First-principles data

When a neutral Ga-on-Ti antisite in TiGa6 (P63/mmc) (28-atom cell, Ga-rich) is calculated with GGA-PBEsol, the defect formation energy is 1.0 eV.
When a neutral La vacancy in BiCaCoLa2 (#123) (relative to the pure elements, supercell of 30 atoms) is calculated with HSE (remark: doubtful: it includes the strain energy of another functional's geometry), the defect formation energy is 1.7 eV.
When a neutral N interstitial in In3GaN4 (P-4m2) (32-atom cell, from the pure elements) is calculated with r2SCAN+rVV10 (remark: doubtful: it includes the strain energy of another functional's geometry), the defect formation energy is 3.5 eV.
When a neutral Y antisite on the Pt site in Al3Pt2Y (#164) (relative to the pure elements, supercell of 54 atoms) is calculated with GGA-PBEsol, the defect formation energy is 3.2 eV.
We ran r²SCAN on the neutral O interstitial in Pt2SrZr2 (#139) (relative to the pure elements, supercell of 25 atoms) and found that its defect formation energy is -3.5 eV.
When a neutral Pd antisite on the Ag site (8-fold site) in AgO3Pd (#65) (relative to the pure elements, supercell of 30 atoms) is calculated with HSE (remark: doubtful: it includes the strain energy of another functional's geometry), the defect formation energy is -0.5 eV.
We ran MS-PBEl on a neutral Mo antisite on the Te site (3-fold site) in BaMo6Te8 (#148) (relative to the pure elements, supercell of 30 atoms) (remark: doubtful: it includes the strain energy of another functional's geometry) and found that its defect formation energy is 3.9 eV.
We ran GGA-PBEsol on a neutral Ni vacancy in Ni3AgIn2 (P-6m2) (36-atom cell, from the pure elements) and found that its defect formation energy is 1.0 eV.